{"compound": "SOI2", "space_group": "P21/m", "method": "r2SCAN+D3(BJ)", "volume [Å³/atom]": 30.9}
{"compound": "Na₂MgZnSbAs", "space_group": "Pmm2", "method": "GGA-PBEsol", "remark": "doubtful: the cell and its end members may not have kept one structure", "energy of mixing from Na2MgZnAs2 and Na2MgZnSb2 in the P-4m2 structure [meV/atom]": 11.73}